Simulation summary

tetragonal ordered Rb₀.₅K₀.₅H in P4/mmm / WC (remark: doubtful: it includes the strain energy of another functional's geometry) / formation energy per atom: -0.19 eV/atom
hexagonal LiCaP (lithium calcium phosphide) in P6̄2m / PBEsol / formation energy per atom: -1.06 eV/atom
trigonal Ga₃B₃N₄Sb₂ in P3m1 / rSCAN (remark: doubtful: it includes the strain energy of another functional's geometry) / formation energy per atom: 0.37 eV/atom
TaSn2S4Se2 in P3m1 / PBEsol (remark: doubtful: it includes the strain energy of another functional's geometry) / formation energy per atom: -0.53 eV/atom
orthorhombic MgCo₂SnO₆ (magnesium cobalt tin oxide) in Amm2 / PBE+U / formation energy per atom: -1.66 eV/atom
rhombohedral CoAgSi₂As₂ in R3m / PBEsol / formation energy per atom: 0.05 eV/atom
Co3Sn2Te2 in R-3m / SevenNet-0 (machine-learned potential) / formation energy per atom: -0.12 eV/atom
monoclinic ordered GeS₀.₂₅Se₀.₂₅Te₀.₅ in Pm / rev-vdW-DF2 / formation energy per atom: -0.17 eV/atom
LaTiO2S in P4/mmm / vdW-DF-C09 (remark: doubtful: it includes the strain energy of another functional's geometry) / formation energy per atom: -2.86 eV/atom
hexagonal ordered Hf₀.₅Zr₀.₅N in P6̄m2 / MACE-MPA-0 (machine-learned potential) / formation energy per atom: -1.75 eV/atom
CdNi2O4 in I41/a / BLYP (remark: doubtful: it includes the strain energy of another functional's geometry) / formation energy per atom: -1.04 eV/atom
MnRu3Si3 in Pnma / PBE / formation energy per atom: -0.46 eV/atom
Ca2ScNbO6 in P4/mmm / PBE / formation energy per atom: -3.16 eV/atom
monoclinic YScSi₂O₇ in C2/m, C2 site ordering, fraction of unlike pairs = 67% / PBEsol (remark: doubtful: it includes the strain energy of another functional's geometry) / formation energy per atom: -3.30 eV/atom
Hf2ZrNbO8 in Amm2 / PBEsol / formation energy per atom: -3.31 eV/atom
trigonal ordered Cd₀.₅Zn₀.₅S in P3̄m1 / PBEsol / formation energy per atom: -0.49 eV/atom